DFT results

Calculations on the reaction Ru(dmbd)(CO)3 → C9H9O3Ru* + H* (by C-H scission; Ru(dmbd)(CO)3 = tricarbonyl(2,3-dimethylbutadiene)ruthenium) at a full inhibitor layer of bis(dimethylamino)dimethylsilane (bound by SiMe2(NMe2)2 → SiC6H17N2* + ½ H2; 1.9 per nm²) on clean ruthenium (0001) surface (1.57 nm² cell) with rev-vdW-DF2//r²SCAN+rVV10 (remark: not checked against measurements; the inhibitors move aside, over an unknown barrier) yield a reaction energy (from the separated reactants to the adsorbed products) of 0.20 eV.